Y2SrS3 [P-3m1], phosphorus incorporated on the sulfur sublattice (next to 6 Y), 1 in 12
functional: r²SCAN+SOC
density of states within about 0.4 eV of the Fermi level: 0.285 states/eV per atom

Pd3Pt3AlIn [C2/m]
functional: HSE06
density of states within about 0.4 eV of the Fermi level: 0.545 states/eV per atom
shear modulus (Hill average): 62.87 GPa
Young's modulus (Hill average): 170.5 GPa
energy of mixing from Pd6AlIn and Pt6AlIn in the Fm-3m structure: 3.802 meV/atom
Poisson's ratio (Hill average): 0.356
longitudinal speed of sound in a polycrystal: 4.450 km/s

ZnSc3O [Pm-3m], neutral argon in an interstitial position, 40-atom cell
functional: OFR2
density of states within about 0.4 eV of the Fermi level: 0.525 states/eV per atom

Zn2AuCaGe [I4mm], neutral missing zinc atom, 25-atom cell
functional: HSE06
density of states within about 0.4 eV of the Fermi level: 0.320 states/eV per atom